Computed values

| Formula | Space group | Functional | Result |
|---|---|---|---|
| NaAgPbCl4 | Imma | r2SCAN+rVV10 | electrons per atom (filled shells, Ag 4d) 9.9; band centre from the valence band top (filled shells, Ag 4d) -1.55 eV; electrons per atom (filled shells, Pb 6s) 2.0; band centre from the valence band top (filled shells, Pb 6s) -6.23 eV; electrons per atom (filled shells, Pb 6p) 1.3; electrons per atom (filled shells, Cl 3p) 5.6 |
| PtSO4 | No. 15 | r2SCAN meta-GGA | cohesive energy with spin-orbit coupling 4.20 eV/atom |
| Ba2Rh3IrSb4 | No. 115 | r2SCAN meta-GGA | formation energy -0.7 eV/atom |
| Ag2MnSnBr6 | No. 148 | r2SCAN+U+rVV10 | nearest neighbours (Mn–Br) 2.70 Å; nearest neighbours (Ag–Br) 2.81 Å; nearest neighbours (Sn–Br) 2.97 Å |
| Co5NiAl6 | Cmmm | r2SCAN meta-GGA | states at the Fermi level 0.23 per eV per atom |
| Ca5Ag4Ga | No. 123 | r2SCAN meta-GGA | permittivity at 633 nm (ε1) -8.6; permittivity at 633 nm (ε2) 7.6 |
| Cu2Br3Cl | C2/m | r2SCAN+U+rVV10 | formation energy -0.5 eV/atom |
| SrAgF4 | No. 140 | r2SCAN meta-GGA | Neel temperature 10 K; mean field temperature 13 K; Curie Weiss temperature -9.3 K; magnon bandwidth 8.2 meV; fastest magnon speed 4.8 km/s; slowest magnon speed 2.6 km/s |